Formula & Space group & System & Method & Remark & Result \\
\hline
M-holmium tantalate & - & Ta self-interstitial, optimal growth conditions for forming the defect & r2SCAN with HSE06 band edges & - & charge-state +1 formation energy (E$_{F}$ at the VB maximum) 0.62 eV \\
Ba$_{2}$BiF$_{8}$ & Imm2 & - & r²SCAN & - & effective mass of holes in the b direction 7.1 m_0; effective mass of holes in the a direction 29 m_0; effective mass of holes in the c direction 42 m_0 \\
NdSm4N5 & I4 & - & r²SCAN & - & ΔH$_{f}$ -1.71 eV per atom \\
Ni2Ru2Ir5 & P-1 & - & r²SCAN & - & EFG asymmetry parameter η at the Ru site 0.13 \\
BaSr3Zn & Pm-3m & - & r²SCAN & - & V$_{zz}$ at the Ba nucleus 0.00 ×10²¹ V/m²; V$_{zz}$ at the Sr nucleus -6.86 ×10²¹ V/m²; EFG asymmetry parameter η at the Sr site 0.00; Sr quadrupolar coupling constant C$_{Q}$ (absolute value) 50.6 MHz; highest pure quadrupole resonance frequency of strontium 8.44 MHz; V$_{zz}$ at the Zn nucleus 0.00 ×10²¹ V/m² \\
LaTiIr2Al & I-4m2 & 193Ir Mössbauer spectrum & r²SCAN & - & Ir quadrupole splitting -5.24 mm/s; V$_{zz}$ at the Ir nucleus -30.8 ×10²¹ V/m²; EFG asymmetry parameter η at the Ir site 0.81 \\
Sr$_{2}$MgGe$_{2}$O$_{7}$ melilite & - & holes & HSE06 + spin-orbit coupling & The holes are so heavy that they may hop rather than move in bands, which the calculation assumes & highest power factor normalised by the relaxation time at room temperature 16 ×10¹⁰ W/(m K² s); highest power factor normalised by the relaxation time at 600 K 16 ×10¹⁰ W/(m K² s); highest power factor normalised by the relaxation time at 900 K 15 ×10¹⁰ W/(m K² s) \\
gallium niobate (GaNbO$_{4}$) & C2/m & Ti incorporated on the Nb sublattice, optimal growth conditions for forming the defect & r2SCAN with HSE06 band edges & - & charge-state 0 formation energy (E$_{F}$ at the VB maximum) 2.03 eV; charge-state -1 formation energy (E$_{F}$ at the VB maximum) 3.28 eV \\
V4CrFe & C2/m & - & r2SCAN + spin-orbit coupling & - & MAE/V 0.0033 MJ/m³; magnetic anisotropy ΔE 0.0003 meV per magnetic atom \\
film of Mo on Ga$_{2}$AsSb(110) & - & - & r2SCAN with HSE06 band edges & this method failed a lab check: a barrier's change between two contacts on one III–V crystal; this method failed a lab check: a barrier's change between two nitrides or other such compounds on Si or Ge & n-type Schottky barrier 0.06 eV; p-type Schottky barrier 0.36 eV \\
Y2VO4(AsO4) & I-4m2 & - & r²SCAN & - & root-mean-square displacement of Y along one axis at 0 K 0.035 Å; root-mean-square displacement of V along one axis at 0 K 0.036 Å; root-mean-square displacement of As along one axis at 0 K 0.034 Å; root-mean-square displacement of O along one axis at 0 K 0.060 Å \\
Ba3ZnON2 & P4/mmm & F on O's site, in the growth that favours it most & r2SCAN with HSE06 band edges & further charges may be stable & charge-state +1 formation energy (E$_{F}$ at the VB maximum) -0.90 eV; charge-state 0 formation energy (E$_{F}$ at the VB maximum) 0.39 eV \\